Calculated properties

When tetragonal GaFeTa4 [P4/mcc, #124] is calculated with DFT-r2SCAN, the largest local moment is 1.68 Bohr magnetons, the spontaneous magnetization is 0.00 T, the unsigned degree of spin polarisation at EF is 0.00 % and the lowest energy among non-FM spin configurations, referenced to FM is -32 meV per magnetic atom.